Simulation summary

Li4AlGa3Se8 in I-4m2
functional: MS-B86bl
conduction-band effective mass: 0.20 m0

monoclinic In3BiTe6 in P2_1/m, No. 11
functional: DFT-r2SCAN
remark: doubtful: the gap is so narrow that the bands may be crossed or inverted
computed band gap: 0.08 eV

trigonal SnGa2Au2Sr in P-3m1, No. 164
functional: DFT-PBEsol
formation energy: -0.44 eV atom⁻¹

TeSe2, S substituting for Se in a sheet, 1 in 24
functional: HISS
electron affinity χ: 3.55 eV

orthorhombic Mo4Nb3Ti in Pmmm, No. 47, tantalum-for-niobium substitution (site 1 of 2), 1 out of 12
functional: DFT-r2SCAN
energy of substitution: -0.10 eV

monoclinic SnTaS4 in C2/m, No. 12, freestanding sheet, 2 monolayers
functional: HSE06+D3(BJ)
remark: doubtful
workfunction: 5.74 eV

CsCaMnCl6 in C2
functional: DFT (LDA)
magnetization M: 0.44 μB per atom

tetragonal InIr2W in P4/mmm, No. 123, lead-for-indium substitution, 1 out of 8
functional: SOGGA
energy of substitution: 1.59 eV

orthorhombic LiRbBr2(001) surface in Immm, No. 71, film thickness 7.7 Å
functional: DFT-HSE06
VBM depth below vacuum: 6.93 eV

tetragonal ZnAcPO(100) surface in P4/nmm, No. 129, film thickness 18.3 Å
functional: mBEEF
VBM depth below vacuum: 4.00 eV

monoclinic SnIn6Ag2 in Cm, No. 8
functional: r2SCAN+SOC
density of states N(E) averaged over approximately E_F ± 0.4 eV: 0.395 states/eV per atom

tetragonal PbCaTeS in P4/mmm, No. 123
functional: MS0
volume per atom: 29.8 Å3/atom